Y$_2$Pt$_6$Al, (001)-oriented film, thickness t ≈ 12 Å (ordered-cell indices), Pd substitution at the outermost Pt sites by PBEsol -> mean distance to the nearest neighbour 2.555 Å, height between the outermost atoms 9.626 Å, distance from a replaced site to the nearest atom of the rest of the film 2.433 Å